Simulation summary

| formula | symmetry | system | functional | remark | maximum spin magnetic moment on a single atom [μ_B] |
|---|---|---|---|---|---|
| ZrVS4 | Pc | (010) surface, 12.0 Å film | DFT-HSE06 | - | 1.724 |
| Ga3Al5P8 | Amm2, orthorhombic | neutral V_P (site 6 of 6), periodic cell with 32 atoms | EV93 | - | 0.046 |
| AgCN4H4 | P-1 | neutral H vacancy (site 4 of 4), 40-atom cell | TASK | doubtful: differences from other cells or methods may come from unequal k-meshes, smearings or other settings | 0.458 |
| Cr3N2 | C2/m, monoclinic | P_N (site 2 of 3), substitution level 1/18 | r2SCAN+rVV10 | doubtful | 2.454 |
| VTeSe4 | C2/m, monoclinic | two-dimensional structure, 4L | HSEsol | - | 1.747 |
| FrRb2Ag3Sb2 | R-3m, rhombohedral | neutral V_Fr, periodic cell with 32 atoms | DFT-PBEsol | - | 0.050 |
| Sr2Ru3O8 | C2/m | - | HSE03 | - | 1.388 |
| NaFeSO4F | P-1 | - | DFT-PBEsol | - | 3.376 |
| In15PdSb16 | I-43m, cubic | - | r2SCAN+rVV10 | doubtful | 0.043 |
| WMn2Si | P4/mmm, tetragonal | neutral V_W, periodic cell with 32 atoms | vdW-DF2 | - | 0.855 |
| Ba3SSe2 | C2/c, monoclinic | As_S, substitution level 1/6 | DFT-PBEsol | doubtful: two programs disagree under PBEsol | 0.570 |
| MgV2HfO6 | R3 | - | DFT-r2SCAN | - | 1.661 |